crystal & symmetry & system & theory & remark & result & observed \\
\hline
calcium copper manganese antimonide (Ca$_{3}$Cu$_{2}$Mn$_{2}$Sb$_{4}$) & P$\bar{3}$m1 & neutral Ca vacancy (V$_\text{Ca}$) (9-fold site), 33 atoms per supercell, pure elements as reference & MACE-MPA-0 (machine-learned potential) & - & defect formation enthalpy ΔH$_{f}$ 2.72 eV & - \\
zirconium niobium tungsten carbide (Zr$_{2}$Nb$_{2}$WC$_{5}$) & Cm & neutral Zr vacancy (V$_\text{Zr}$) (site 1 of 2), calculated in a cell of 30 atoms & HSE06 & - & D(E) averaged from about 0.4 eV below to about 0.4 eV above E$_{F}$ 0.202 states/eV per atom & - \\
ZnCd$_{5}$S$_{5}$Se & Cm & - & PBEsol & - & arithmetic mean of the Voigt and Reuss shear moduli 18.59 GPa; VRH-averaged elastic modulus E 50.64 GPa; ν$_{H}$ 0.362 & - \\
tantalum niobium tin telluride (TaNbSnTe$_{6}$) & Cm & - & rVV10 & - & compression modulus 33 GPa & - \\
GaIn$_{3}$S$_{3}$Se$_{3}$ & R3 & neutral S vacancy (V$_\text{S}$), 40 atoms per supercell, pure elements as reference & LDA & doubtful: it includes the strain energy of another functional's geometry & defect formation enthalpy ΔH$_{f}$ 2.17 eV & - \\
intermetallic TiAgCuAl$_{9}$ & P4mm & Cd on the Al site (Cd$_\text{Al}$) (next to 8 Al, 2 Cu and 2 Ti), 1 out of 36 & AM05 & - & D(E) averaged from about 0.4 eV below to about 0.4 eV above E$_{F}$ 0.399 states/eV per atom & - \\
Ba4HfO6 & R-3c & La substituting for Ba (6-fold site), 1 in 16 & DD-RSH-CAM & doubtful & total spin moment m$_{s}$ of the cell 1 Bohr magnetons & - \\
wurtzite InN & P6$_{3}$mc & As on the In site (As$_\text{In}$), 1 out of 24 & SevenNet-l3i5 (machine-learned potential) & - & substitutional energy 0.98 eV & - \\
intermetallic Ba$_{2}$CaAu$_{3}$Sn$_{4}$ & P$\bar{4}$m2 & neutral Ca-on-Ba antisite (Ca$_\text{Ba}$), 30 atoms per supercell, pure elements as reference & PBEsol & - & defect formation enthalpy ΔH$_{f}$ 0.64 eV & - \\
HgMg$_{3}$Te$_{2}$Se$_{2}$ & Cmm2 & - & r2SCAN & - & compression modulus 43 GPa & - \\
intermetallic CaMg$_{4}$Ir & Pmma & neutral Ir-on-Mg antisite (Ir$_\text{Mg}$) (site 1 of 3), calculated in a cell of 24 atoms & mBEEF & - & D(E) averaged from about 0.4 eV below to about 0.4 eV above E$_{F}$ 0.520 states/eV per atom & - \\
silver cadmium aluminum telluride (AgCdAlTe$_{3}$) & Cm & (010) face, 6.6 Å thin film & HISS+SOC & - & calculated energy gap 1.98 eV & - \\
mu-Ni$_{7}$Ta$_{6}$ & - & - & EAM (force field) & - & volume 13.6 A^3/atom & - \\
Sn$_{2}$Ni$_{4}$Sr$_{4}$Si$_{5}$Ge & Cm & - & r2SCAN & - & D(E) averaged from about 0.4 eV below to about 0.4 eV above E$_{F}$ 0.425 states/eV per atom; mixing energy relative to Sr$_{2}$Ni$_{2}$SnSi$_{3}$ and Sr$_{2}$Ni$_{2}$SnGe$_{3}$ in the Cm structure -3.689 meV atom⁻¹ & - \\
AgNCO & P21/m & Sb substituting for O, 1 in 8 & r²SCAN+D3(BJ) & - & a 3.397 Å; b lattice parameter 6.561 Å; lattice parameter c 5.550 Å; mean separation between the doped site and its nearest neighbour (NN) 2.056 Å; relative change in volume per atom 8.928 % & - \\
chromium gallium aluminum oxide (CrGa$_{2}$AlO$_{6}$) & R3 & Ni on the Cr site (Ni$_\text{Cr}$), 1 out of 4 & r2SCAN & - & substitutional energy 3.81 eV & - \\
zircon-type CrGdO$_{4}$(110) surface & - & 7.6 Å thin film & PBEsol & - & electron work function 4.62 eV & - \\
GeTe & P2$_{1}$ & - & rVV10 & - & ρ 5.186 g/cc; nearest-neighbor distance averaged over all atoms 2.628 Å; mean nearest-neighbour (NN) distance of germanium for a coordination number of 4 2.629 Å & GeTe (R3m): density = 6.14 g/cm³ \\
calcium iron cobalt carbide (CaFeCoC$_{2}$) & I$\bar{4}$m2 & - & PBEsol & - & compression modulus 142 GPa & - \\
calcium manganese vanadium oxide (Ca$_{2}$Mn$_{2}$VO$_{8}$) & C2 & - & PET-OMat-S (machine-learned potential) & - & arithmetic mean of the Voigt and Reuss shear moduli 53.68 GPa; VRH-averaged elastic modulus E 140.9 GPa; ω$_{max}$(Γ) of the simulation cell 855.5 cm-1; mixing energy relative to Ca$_{2}$V$_{3}$O$_{8}$ and Ca$_{2}$Mn$_{3}$O$_{8}$ in the C2/m structure -9.716 meV atom⁻¹; ν$_{H}$ 0.312; polycrystalline longitudinal sound velocity 7.121 km s⁻¹ & - \\
In3Ga4P6As & Cm & neutral As-on-Ga antisite (site 4 of 4), 28-atom cell, from the pure elements & r2SCAN & - & defect formation enthalpy ΔH$_{f}$ 2.65 eV & - \\
intermetallic BaCaIrGa(11$\bar{2}$0) surface & R3m & 6.5 Å thin film & HSE06 & - & calculated energy gap 0.00 eV & - \\
CoAuSn4 & P4/mmm & (101) surface, 14.8 Å film & r²SCAN+rVV10 & - & D(E) averaged from about 0.2 eV below to about 0.2 eV above E$_{F}$ 0.508 states/eV per atom & - \\
intermetallic Nb$_{5}$WMn$_{4}$(110) surface & P4/mmm & 6.5 Å thin film & HSE06 & doubtful: it includes the strain energy of another functional's geometry & E$_{surf}$ 1.30 J/m2 & - \\